Calculated properties

RPBE on rescaled r²SCAN geometries predicts that (111) cleavage with Mg replacing Cu atoms at the fracture plane in cubic Cu (Fm-3m) (Γ_Mg = 4.52 nm⁻² (1 per 4 primitive 2D cells), cell charge q = 0, cleaved between atomic planes spaced by 2.06 Å) (remark: not checked against measurements) has a change in work of separation per Mg solute atom vs. the undoped crystal, without surface relaxation of -0.17 eV, an ideal cleavage strength (rigid separation, estimated at the opening where the r2SCAN stress peaks) of 16.0 GPa and a peak traction change Δσ_max/σ_max,0 relative to the pure crystal (estimated at the r²SCAN peak opening) of -7.8 %.

DFT (r2SCAN) predicts that (111) cleavage with Mg replacing Rh atoms at the fracture plane in cubic Rh (Fm-3m) (Γ_Mg = 4.0 nm⁻² (1 per 4 primitive 2D cells), cell charge q = 0, cleaved between atomic planes spaced by 2.19 Å) (remark: not checked against measurements) has a change in work of separation per Mg solute atom vs. the undoped crystal, without surface relaxation of -0.27 eV, a maximum traction under rigid separation of 32.3 GPa and a change in peak cohesive stress (σ_max − σ_max,pure)/σ_max,pure of -6.4 %.